Computed values

ωB97M-V/SMD//B3LYP-D4 predicts that the first transition state in the aqueous cleavage of the Ge-F bond of Ge(OH)3-F by HF (3 further explicit waters, etchant at 1 mol/L, associative path; at this point: Ge-F forms and H transfer) has a Ge-F Wiberg bond order (bond to the leaving group) of 0.58, a central Ge atomic charge (IAO) of 1.82 e, a leaving F atom charge (IAO) of -0.60 e and a Ge-F Wiberg bond order (forming bond) of 0.15.